When the (11-20) surface of Al3AsSb2 in No. 156 (6.4 Å thick film) is calculated with DFT (PBEsol), the surface formation energy is 0.67 J m-2. When neutral interstitial Mo in MoS8W3 in No. 187 (48-atom supercell, referenced to the pure elements) is calculated with optB88-vdW (remark: doubtful: it includes the strain energy of another functional's geometry), the energy of formation is 3.39 eV. We ran DFT-LDA on Cl substituting for S in In4Se3S in P3m1 (1 in 4) (remark: doubtful: the moment doesn't fit the electron count, so bands are partly filled on this k-mesh) and found that its total spin magnetic moment of the cell is 0.556 Bohr magnetons and its largest on-site spin moment is 0.087 Bohr magnetons. We ran rev-vdW-DF2 on a 2D form of rhombohedral Cl3Cr (2 ML) and found that its E_vac − E_VBM is 6.73 eV. When the (10-10) surface of CNNb2 in No. 166 (5.4 Å thick film) is calculated with DFT (PBEsol), the surface formation energy is 2.92 J m-2. We ran DFT (PBE) on Al2GaInO6 in No. 146 and found that its static dielectric constant is 14.0. When a sheet of MgZnAsCl in P3m1 (3 layers) is calculated with PBE+D3(BJ), the avg. NN distance r_NN is 2.464 Å, the thickness excluding van der Waals radii is 16.90 Å and the mean interlayer d-spacing is 6.638 Å. When a neutral vacancy on the Al sublattice (next to 9 Al and 3 Mo) in Al5Mo in No. 2 (periodic cell with 36 atoms) is calculated with r2SCAN meta-GGA, the density of states within about 0.4 eV of the Fermi energy is 0.194 states/eV per atom. When neutral Se on the S site in SSeSn in No. 164 (periodic cell with 24 atoms) is calculated with PBE+D3(BJ), the avg. 1NN radial relaxation around the defect (+ outward, − inward) is 0.021 Å and the largest atomic shift in the host crystal is 0.034 Å. We ran HSE06@PBE on the (101) surface of Bi2O2Se in No. 139 (3.7 Å thick film) and found that its electron affinity is 3.30 eV. When bridgmanite (MgO3Si) is calculated with PBE+D3(BJ) (remark: doubtful: it includes the strain energy of another functional's geometry), the heat of formation is -2.75 eV atom⁻¹. As measured, it has a formation enthalpy of -1445.1 kJ/mol (perovskite (orthorhombic), 298 K). We ran SevenNet-l3i5 (machine-learned potential) on AuCu3Sn4 in No. 164 (remark: without LO-TO splitting) and found that its highest-frequency Γ mode without LO–TO splitting is 190 cm⁻¹. We ran DFT (PBEsol) on ZnSiN2 in R-3m and found that its atomic volume is 8.6 Å3/atom. When a Cl dopant on an O site (next to 2 Zn) in O4Sn3Zn in No. 25 (1 of 16 replaced) is calculated with SevenNet-l3i5+D3(BJ) (machine-learned potential), the substitutional energy is 1.22 eV. When the (001) surface of GeO4Si in No. 14 (7.0 Å thick film) is calculated with DFT (PBE), the surface formation energy is 1.39 J m-2. We ran PBE+D3(BJ) on HfS4Sn in No. 12 and found that its atomic volume is 22.3 Å3/atom. When a neutral vacancy on the O sublattice (next to 1 Ti) in Ba2O6SnTi in No. 38 (periodic cell with 30 atoms) is calculated with DFT (PBE), the largest on-site spin moment is 0.000 Bohr magnetons. When Al4P3Sb in No. 8 is calculated with SevenNet-0 (machine-learned potential), the atomic volume is 22.6 Å3/atom. When the (101) surface of θ-Al2Cu in No. 140 (5.7 Å thick film) is calculated with WC (remark: doubtful: it includes the strain energy of another functional's geometry), the surface formation energy is 1.27 J m-2. When CuGaOS in No. 156 is calculated with PBEsol+D3(BJ), the calculated band gap is 0.00 eV. We ran HSE06 hybrid DFT on a 2D form of BrCrO and found that its net magnetic moment μ is 1.00 μB per atom. When C2GeSi5 in No. 121 is calculated with PET-OMAD-S (machine-learned potential), the ΔH_mix relative to Ge3C (P-4m2) and Si3C (P-4m2) is -26.88 meV per atom. When the (110) surface of HfTi2N3 in I4/mmm (8.7 Å film) is calculated with r²SCAN+rVV10 (remark: doubtful: it includes the strain energy of another functional's geometry), the surface formation energy is 1.90 J m-2. When Al substituting for Si in MoSiAs in P4/nmm (1 in 8) is calculated with PET-OMAD-S (machine-learned potential), the substitutional energy is -0.04 eV.